DFT results

* Ba6PtSb2 (P31m), P substituting for Sb, 1 in 6: PBEsol ΔE_sub 0.29 eV
* hexagonal Ca₃N (P6₃/mcm), carbon substituting for nitrogen (C_N), 1 in 6: LDA (remark: doubtful: it includes the strain energy of another functional's geometry) ΔE_sub 4.02 eV
* spinel FeV₂O₄, manganese substituting for vanadium (Mn_V), 1 in 8: r2SCAN ΔE_sub 0.97 eV
* Na2MgC2O6 (R-3), Si substituting for C, 1 in 8: PBEsol ΔE_sub -2.00 eV
* tetragonal BaCu₆As₂ (P4/mmm), germanium substituting for arsenic (Ge_As), 1 in 8: SevenNet-l3i5 (machine-learned potential) ΔE_sub 0.52 eV
* rhombohedral ZnIrF₆ (R3̄), iron substituting for iridium (Fe_Ir), 1 in 4: r2SCAN ΔE_sub -3.37 eV
* Fe3Co5 (R-3m), Ru substituting for Co (next to 8 Co), 1 in 20: r2SCAN ΔE_sub 0.35 eV
* trigonal Na₂SnF₆ (sodium hexafluorostannate) (P3̄1m), mercury substituting for sodium (Hg_Na), 1 in 6: LDA (remark: doubtful: it includes the strain energy of another functional's geometry) ΔE_sub 5.13 eV
* hexagonal Y₅Ge₃ (P6₃/mcm), gold substituting for germanium (Au_Ge), 1 in 12: OFR2 (remark: doubtful: it includes the strain energy of another functional's geometry) ΔE_sub 0.97 eV
* rhombohedral barium bismuthate, lithium substituting for bismuth (Li_Bi) (site 1 of 2), 1 in 6: PET-OMat-S+D3(BJ) (machine-learned potential) ΔE_sub 0.54 eV
* rhombohedral Hf₃NbMo₂N₆ (R3), tantalum substituting for niobium (Ta_Nb), 1 in 4: PET-OMat-S (machine-learned potential) ΔE_sub -0.10 eV
* orthorhombic Nb₁₂MoAl₃ (Pmmm), gallium substituting for aluminum (Ga_Al) (site 1 of 2), 1 in 6: PBEsol ΔE_sub -0.14 eV
* δ-MoN (P63mc), Ag substituting for Mo (site 1 of 2), 1 in 16: OFR2 ΔE_sub 4.08 eV
* tetragonal ScV₃Ru₄ (P4/mmm), manganese substituting for vanadium (Mn_V) (site 2 of 3), 1 in 12: PBEsol ΔE_sub 0.00 eV
* tetragonal Ti₂TaCo₃ (P4/mmm), magnesium substituting for titanium (Mg_Ti), 1 in 8: MS-PBEl (remark: doubtful: it includes the strain energy of another functional's geometry) ΔE_sub -0.52 eV
* Mg6PtGa2 (P31m), Sn substituting for Mg (13-fold site), 1 in 36: PET-OMat-S (machine-learned potential) ΔE_sub 0.18 eV